Simulation summary

compound  case  method  remark  quadrupole coupling eQVzz/h of ⁷⁵As [MHz]
zinc-blende GaAs  substitutional Os on the Ga site (Os(Ga)), charge 0, spin 1/2, about C3v symmetry, nucleus: As with 4 Ga at 2.45 Å, 6.12 Å from the atom with the most spin, mean of 3 alike  DD-PBE0 on HSE06 geometries  sensitive to the k-mesh; rough, as it's sensitive to the k-mesh  8.32